Computed values

Crystal & System & Method & Remark & Nearest-neighbour distance from the molecule's O to surface Hf [Å] & Total Bader charge of the adsorbed molecule [e] \\
\hline
clean amorphous HfO2 & Mo(CO)6 adsorbed, A = 1.19 nm² per cell & r2SCAN+rVV10 & one patch of a glass that a learned potential made & 2.35 & 0.00 \\